Calculated properties

When BCd2O5Tl (Pbam) is calculated with r2SCAN, the net moment is 0.00 μB/atom.
When CoGe2 (Cmce) is calculated with r2SCAN, the net moment is 0.00 μB/atom.
We ran r2SCAN+U on CuMn7O40Si16 (P1) and found that its net moment is 0.06 μB/atom.
When Fe2Mn8V9 (I4/mmm) is calculated with r2SCAN, the net moment is 0.26 μB/atom.
We ran r2SCAN on H6Rb2SiZn (P63mc) and found that its net moment is 0.00 μB/atom.
When Cd3Hg (P-3m1) is calculated with r2SCAN+rVV10, the net moment is 0.00 μB/atom.
When Ir3Ru (R-3m) is calculated with r2SCAN, the net moment is 0.00 μB/atom.
When CuNi2P2 (Cmcm) is calculated with r2SCAN, the net moment is 0.00 μB/atom.
We ran r2SCAN on Hf5NaS8 (P2/m) and found that its net moment is 0.00 μB/atom.
We ran r2SCAN+rVV10 on Bi2O5S (P1) and found that its net moment is 0.00 μB/atom.
When Ag7Bi8CsF32 (Imm2) is calculated with r2SCAN0, the net moment is 0.00 μB/atom.
We ran r2SCAN+rVV10 on BaHfSSe2 (Pnma) and found that its net moment is 0.00 μB/atom.
We ran r2SCAN on B2Nb3 (P4/mbm) and found that its net moment is 0.00 μB/atom.
When Cu3Fe3Ga2Se8 (P-4) is calculated with r2SCAN, the net moment is 0.00 μB/atom.
When BPH (Cm) is calculated with HSEsol, the net moment is 0.00 μB/atom.
When Al4Fe5N3O2 (P-4m2) is calculated with r2SCAN (remark: the magnetic order is undecided), the net moment is 1.02 μB/atom.
We ran r2SCANh on Cd15Ge8P32Si8Sn (P-4) and found that its net moment is 0.00 μB/atom.
We ran r2SCAN on C19Hf26Mo2N13Ta4 (P4/mmm) and found that its net moment is 0.00 μB/atom.
We ran r2SCAN+rVV10 on AcLaN2 (Pna21) and found that its net moment is 0.00 μB/atom.
When InRhSc2Zr2 (P4/mmm) is calculated with r2SCAN, the net moment is 0.00 μB/atom.
We ran r2SCAN on Cr2GaN (P63/mmc) and found that its net moment is 0.00 μB/atom.
We ran r2SCAN on KPdSn3 (I4mm) and found that its net moment is 0.00 μB/atom.
When ZrTiBCAs (P-3m1) is calculated with r2SCAN, the net moment is 0.00 μB/atom.
When CeN2Y (R-3m) is calculated with r2SCAN (remark: the magnetic order is undecided), the net moment is 0.17 μB/atom.